MgCdI4 [C2/m], sheet, 2 layers
functional: PBE+D3(BJ)
cleavage energy: 0.23 J/m²

BiSbBr6 [C2], sheet, 2 layers
functional: PBE+D3(BJ)
cleavage energy: 0.18 J/m²

orthorhombic GeSe, 2D slab, 3-layer slab
functional: LDA
remark: doubtful
cleavage energy: 0.41 J/m²

monoclinic InSb3Se3Te3 [No. 6], 2D slab, 2-layer slab
functional: PET-OMat-S+D3(BJ) (machine-learned potential)
cleavage energy: 0.41 J/m²

monoclinic Bi3SbTe6 [No. 8], 2D slab, 3-layer slab
functional: PET-OMAD-S+D3(BJ) (machine-learned potential)
cleavage energy: 0.74 J/m²

rhombohedral CdCl2 [No. 166], 2D slab, 4-layer slab
functional: MACE-MPA-0+D3(BJ) (machine-learned potential)
cleavage energy: 0.21 J/m²

TaMoS4 [Pmmn], sheet, 2 layers
functional: r²SCAN+rVV10
cleavage energy: 0.40 J/m²

InGaSSe [R3m], sheet, 4 layers
functional: PBE+D3(BJ)
cleavage energy: 0.34 J/m²

WMoS2Se2 [Cm], sheet, 1 layer
functional: PET-OMAD-S+D3(BJ) (machine-learned potential)
cleavage energy: 0.86 J/m²

monoclinic ThTe3 [No. 11], 2D slab, 2-layer slab
functional: SevenNet-l3i5+D3(BJ) (machine-learned potential)
cleavage energy: 0.39 J/m²

1T-TiSe2 [No. 164], 2D slab, 3-layer slab
functional: optB88-vdW
cleavage energy: 0.43 J/m²

GeSSe [P3m1], sheet, 3 layers
functional: PET-OMat-S+D3(BJ) (machine-learned potential)
cleavage energy: 0.37 J/m²

GaS [R-3m], sheet, 3 layers
functional: CHGNet 0.3.0+D3(BJ) (machine-learned potential)
cleavage energy: 0.40 J/m²

LiO4I [I41/a], sheet, 3 layers
functional: MACE-MPA-0+D3(BJ) (machine-learned potential)
cleavage energy: 0.24 J/m²

trigonal WSSe [No. 164], 2D slab, 1-layer-thick film
functional: MACE-MPA-0+D3(BJ) (machine-learned potential)
cleavage energy: 0.54 J/m²

Al2SeS [R3m], sheet, 1 layer
functional: PBE+D3(BJ)
cleavage energy: 0.28 J/m²